First-principles data

We ran HSE06 hybrid DFT on amorphous InSiZnO with metal composition In:Si:Zn = 3:1:2 in atomic ratio (remark: a learned potential made the glass; not checked against measurements) and found that its In weight in the highest occupied state is 3 %, its Si weight in the highest occupied state is 0 %, its Zn weight in the highest occupied state is 12 % and its O weight in the highest occupied state is 85 %.